{"formula": "tetragonal AgCuTl2S4", "sg": "I-4, #82", "xc": "DFT-LDA", "remark": "doubtful: it includes the strain energy of another functional's geometry", "energy of formation [eV per atom]": -0.28}